At the DFT-HSE06 level, O on Cl's site in DyAl3Cl12 [P3112] (site 6c at 0.28 0.13 0.38) (remark: 4f levels left out) shows a (1+/0) level relative to the valence band maximum of 0.55 eV, a (1+/0) level's depth below the conduction band minimum of 5.15 eV, a (0/1−) level relative to the valence band maximum of 1.12 eV and a (0/1−) level's depth below the conduction band minimum of 4.58 eV. At the DD-RSH-CAM level, a N antisite on the Ga site in orthorhombic ordered Ga0.25Al0.75N [#31] shows a (2+/1+) level relative to the valence band maximum of 1.61 eV, a (2+/1+) level's depth below the conduction band minimum of 4.13 eV, a (1+/0) level relative to the valence band maximum of 2.76 eV, a (1+/0) level's depth below the conduction band minimum of 2.97 eV, a (0/1−) level relative to the valence band maximum of 2.96 eV and a (0/1−) level's depth below the conduction band minimum of 2.77 eV. At the DFT-HSE06 level, Li substituting for Zn in orthorhombic Cd2ZnS3 [#44] (remark: further charges may be stable) shows a (1+/1−) level relative to the valence band maximum of 0.35 eV and a (1+/1−) level's depth below the conduction band minimum of 2.01 eV. According to r2SCAN with HSE06 band edges, Na vacancy in NaRhZrO4 [Imma] (remark: further charges may be stable) has a (0/1−) level relative to the valence band maximum of 0.47 eV and a (0/1−) level's depth below the conduction band minimum of 2.61 eV.